Simulation summary

When a Ga atom (bonded to 3 N at 1.86 to 1.87 Å; 3.2 Å from the defect's centre; 1.4 Å into the GaN from the interface at the Ga face (0001) of GaN) at an O vacancy with added 2 H (charge +4; 1.7 Å into the amorphous Al2O3 from the interface at the Ga face (0001) of GaN) in a stack of (0001) GaN capped with Al₂O₃ is calculated with r2SCAN ΔSCF on HSE06 geometries (remark: atoms' shifts narrowly missed their lab check; one small model of the interface; the glass has partly ordered; includes a wider rearrangement of the stack; the passivant doesn't stay bonded at the defect), the Ga 2p core-level shift relative to the same atom in the defect-free structure is 1.97 eV.
We ran HSE06 ΔSCF on r2SCAN geometries on a Ga atom (with a share of the trapped electrons; neighbours O at 1.89, 1.92 and 2.04 Å; nearest metal Ga at 2.41 Å; 1.59 Å from the defect) at an O vacancy (charge 0; the missing O was bonded to 3 Ga; nearest metals Ga at 1.6 Å, Ga at 2.0 Å, Ga at 2.1 Å, In at 3.3 Å and Ga at 3.4 Å) in amorphous In-Ga oxide (In:Ga = 1:2) (remark: not checked against measurements; a learned potential made the glass; includes a lasting rearrangement of the glass) and found that its core-electron binding energy shift ΔCEBE of Ga 2p from the Ga mean in the defect-free film is -0.39 eV.
When a Ga atom (with a share of the trapped electrons; neighbours O at 1.88, 1.90, 2.05 and 2.14 Å; nearest metal Ga at 2.44 Å; 3.93 Å from the defect) at an O vacancy holding one H (charge -1; as H on metal; the missing O was bonded to 1 In, 2 Ga and 1 Zn; nearest metals Ga at 1.7 Å, Zn at 2.1 Å, In at 2.3 Å, Ga at 2.6 Å and Ga at 3.4 Å) in amorphous In-Ga-Zn oxide (In:Ga:Zn = 1:4:1) is calculated with LAK ΔSCF on r2SCAN geometries (remark: not checked against measurements; a learned potential made the glass; metals trap two of the electrons, and in HSE06 such forms are almost never as stable as charge +1; includes a lasting rearrangement of the glass; without the cell's charged background, about 0.2 eV higher per unit of positive charge), the core-electron binding energy shift ΔCEBE of Ga 2p from the Ga mean in the defect-free film is -0.45 eV.
We ran r2SCAN ΔSCF on a Ga atom (neighbours O at 1.83, 1.88, 1.89 and 1.91 Å; nearest metal Ga at 3.00 Å; 2.52 Å from the defect) at an O vacancy (charge +2; the missing O was bonded to 3 Ga; nearest metals Ga at 2.2 Å, Ga at 2.5 Å, Ga at 2.6 Å, Ga at 3.1 Å and Zn at 3.1 Å) in amorphous Ga-Zn mixed oxide with a molar Ga-to-Zn ratio of 5:1 (remark: not checked against measurements; a learned potential made the glass; without the cell's charged background, about 0.2 eV higher per unit of positive charge) and found that its core-electron binding energy shift ΔCEBE of Ga 2p from the Ga mean in the defect-free film is 0.65 eV.
We ran r2SCAN ΔSCF on HSE06 geometries on a Ga atom (bonded to 3 O at 1.87 to 1.91 Å and 1 N at 1.90 Å; bonded to the added N; 2.6 Å into the amorphous InGaZn4O7 from the interface) at an O vacancy with added N (charge -1; 0.9 Å into the amorphous InGaZn4O7 from the interface) in a stack of a-Al₂O₃/a-InGaZn₄O₇ stack (remark: atoms' shifts narrowly missed their lab check; one small model of the interface) and found that its Ga 2p core-level shift relative to the same atom in the defect-free structure is -0.86 eV.
We ran LAK ΔSCF on r2SCAN geometries on a Ga atom (neighbours O at 1.87, 1.87 and 1.93 Å; H at 1.55 Å; nearest metal Zn at 2.80 Å; 1.55 Å from the defect) at an O vacancy holding two H (charge 0; as two H on metals; the missing O was bonded to 2 Ga and 1 Zn; nearest metals Ga at 1.7 Å, Ga at 1.9 Å, Zn at 2.0 Å, Zn at 3.0 Å and Ga at 3.1 Å) in amorphous Ga-Zn mixed oxide with a molar Ga-to-Zn ratio of 2:1 (remark: not checked against measurements; a learned potential made the glass) and found that its core-electron binding energy shift ΔCEBE of Ga 2p from the Ga mean in the defect-free film is -0.23 eV.
When a Ga atom (bonded to 2 N at 1.86 to 1.88 Å and 1 O at 1.91 Å; 1.8 Å from the defect's centre; 1.0 Å into the GaN from the interface at the Ga face (0001) of GaN) at an N vacancy (charge +3; 1.3 Å into the GaN from the interface at the Ga face (0001) of GaN) in a stack of SiO₂ on polar GaN surfaces is calculated with PBEsol ΔSCF on HSE06 geometries (remark: atoms' shifts narrowly missed their lab check; one small model of the interface; includes a wider rearrangement of the stack; atoms move off their sites; a final state kept from drawing electrons into an empty level; not converged with the cell's size), the Ga 2p core-level shift relative to the mean binding energy inside defect-free GaN is 2.25 eV and the Ga 2p initial-state shift with respect to the average binding energy in the interior of the GaN without the defect is 2.15 eV.
When a Ga atom (neighbours O at 1.82, 1.84, 1.85 and 1.85 Å; nearest metal Ga at 2.94 Å; 2.8 Å from the defect) at interstitial H (charge +1; as a hydroxyl; nearest metals Ga at 2.4 Å, Zn at 2.7 Å, Ga at 2.8 Å, Zn at 2.8 Å and Ga at 3.4 Å) in amorphous Ga-Zn oxide (Ga:Zn = 1:1) is calculated with HSE06 ΔSCF on r2SCAN geometries (remark: not checked against measurements; a learned potential made the glass; without the cell's charged background, about 0.2 eV higher per unit of positive charge), the core-electron binding energy shift ΔCEBE of Ga 2p from the Ga mean in the defect-free film is 0.28 eV.